Simulation summary

Compound, Space group, System, Method, Remark, Result
orthorhombic CuGeO₃, -, -1.5% uniaxial strain along [010], PBEsol+D3(BJ), not the ground state, largest spin moment on one atom 0.588 μB
CaZn2O3, Immm, -, HSE06, -, calculated band gap 2.9 eV
TiMoPtCu, "Pmmm, orthorhombic", -, PBEsol, -, bulk modulus 220 GPa
ordered Hf₀.₇₅Ti₀.₂₅N, "Pmm2, orthorhombic", -, r2SCAN, -, lattice constant a 3.099 Å; lattice constant b 5.363 Å; lattice constant c 5.359 Å; density 11.92 g/cm³; mean distance to the nearest neighbour 2.222 Å
Y₂IrAgC, "P4/mmm, tetragonal", -, PBEsol, without LO-TO splitting, top optical phonon 847 cm⁻¹
MgHfPt₄Zn₂, "P4/mmm, tetragonal", on the lattice of MgHfRh4Zn2, HISS, -, density of states within about 0.2 eV of the Fermi level 0.382 states/eV per atom
PtNi₃, "R3̄m, rhombohedral", +3% shear strain between [1-100] and [0001], MEAM (force field), -, lowest optical phonon at the zone centre (negative if imaginary) 79.99 cm⁻¹
ordered Mg₀.₂₅Zn₀.₇₅Te₀.₇₅Se₀.₂₅, "Amm2, orthorhombic", -, HSE06, -, mean electron mass 0.14 electron masses
ordered ZnSn₀.₅Si₀.₅O₃, "R3, rhombohedral", +1.2% biaxial strain in the (11-20) plane, rigid-ion Morse (force field), -, "energy relative to the unstrained cell 3.191 meV/atom; mean in-plane stress, positive in tension 4.224 GPa"
HfSnS₂, "R3̄m, rhombohedral", -, r2SCAN, -, lattice constant a 3.539 Å; lattice constant c 26.31 Å; density 6.305 g/cm³; mean distance to the nearest neighbour 2.624 Å
ordered Mg₀.₅Zn₀.₅Se, "Pmc2₁, orthorhombic", -, PET-MAD-S 1.6 (machine-learned potential), -, shear modulus (Hill average) 21.72 GPa; Young's modulus (Hill average) 57.40 GPa; Poisson's ratio (Hill average) 0.321; longitudinal speed of sound in a polycrystal 4.436 km/s; transverse speed of sound in a polycrystal 2.277 km/s; elastic Debye temperature 261.3 K
Ni6In5Sn, R32, -, SevenNet-l3i5 (machine-learned potential), -, volume 18 Å³ per atom
ZrTiAu, "I4mm, tetragonal", -, PBEsol, -, elastic constant C13 121.1 GPa; elastic constant C33 180.8 GPa; elastic constant C44 72.73 GPa; Poisson's ratio (Hill average) 0.334; longitudinal speed of sound in a polycrystal 4.546 km/s; transverse speed of sound in a polycrystal 2.268 km/s
MgAgInAl, Cm, on the lattice of MgAgInGa, PBEsol, -, calculated band gap 0.0 eV
Al₄CS₂O₂, "Cmc2₁, orthorhombic", -, MACE-MPA-0+D3(BJ) (machine-learned potential), -, volume 16 Å³ per atom
Ti₃RuCN₃, "P4mm, tetragonal", -, HISS, -, density of states within about 0.2 eV of the Fermi level 0.147 states/eV per atom
CdSc₃O, "Pm3̄m, cubic", -, r2SCAN+rVV10, -, density of states within about 0.2 eV of the Fermi level 0.451 states/eV per atom
HfMn₃CuZn, "R3m, rhombohedral", -, r2SCAN, -, density 10.10 g/cm³; mean distance to the nearest neighbour 2.470 Å; lattice constant a 4.649 Å; lattice constant c 12.44 Å; mean distance from Cu to its 6 nearest neighbours 2.470 Å; mean distance from Mn to its 6 nearest neighbours 2.373 Å
RhPt₂Sn, "P4/mmm, tetragonal", -2.4% uniaxial strain along [110], r2SCAN, -, lowest optical phonon at the zone centre (negative if imaginary) 96.94 cm⁻¹
Nb₅Fe, "P4/mmm, tetragonal", +1.6% biaxial strain in the (001) plane, r2SCAN+rVV10, -, net moment 0.1 μB per atom
RbNa₂YCl₆, "R3, rhombohedral", -, r2SCAN, -, hole mass (harmonic mean over directions) 3.780 m_e; shear modulus (Hill average) 7.27 GPa; Young's modulus (Hill average) 19.21 GPa; elastic constant C11 28.00 GPa; elastic constant C12 15.19 GPa
Sn₂TiS₂Se₄, "P3̄m1, trigonal", +3% biaxial strain in the (0001) plane, HSE06+D3(BJ), -, "calculated smallest direct gap 0.718 eV; energy relative to the unstrained cell 17.91 meV/atom; mean in-plane stress, positive in tension 4.168 GPa"
Ra₂YMoO₆, "Fm3̄m, cubic", "+1.5% biaxial strain in the (001) plane, other dimensions held", HSE03+SOC, -, "density of states within about 0.2 eV of the Fermi level 0.378 states/eV per atom; mean in-plane stress, positive in tension 4.809 GPa"
Au₃Ag, "Cmmm, orthorhombic", -, HSE06, doubtful: it includes the strain energy of another functional's geometry, energy of formation 0.0 eV per atom